{"compound": "low-cristobalite SiO2 (101) facet terminated by single silanols at 4.9/nm²", "system": "O atom (in C4H10GaO3; bonded to O and Ga; accepting an H bond from O) of the adsorbed product of the step O-GaEt2* + O3 → O-GaEt(OOOEt)* (earlier: GaEt3 binds at O-H and loses Et as C2H6), adsorbed at a surface density of 0.61 × 10¹⁴ per cm²", "method": "HSE06 ΔSCF on r2SCAN+rVV10 geometries", "remark": "its lab check passed, but had no case like this; the product may have lower forms", "E_B(O 1s) (adsorbate-free surface E_vac = 0, calibrated to one experimental line) [eV]": 537.77, "oxygen 1s core-electron binding energy shift (ΔCEBE) from the same level in the substrate [eV]": -0.19}
{"compound": "adsorbate-free Si(111)-2×2 surface with adatoms", "system": "band of the symmetric Si-H stretch of SiH2 bonded to two Si (one mode per cell) at the reacting site after the step Si2H6(g) → Si2H5* + H* (at an adatom and the nearest rest atom (bare Si and bare Si)), supercell cross-section 1.5 nm²", "method": "r2SCAN+rVV10", "remark": "not checked against measurements; the product may have lower forms", "infrared band strength per cell for out-of-plane polarisation [km/mol]": 2.7}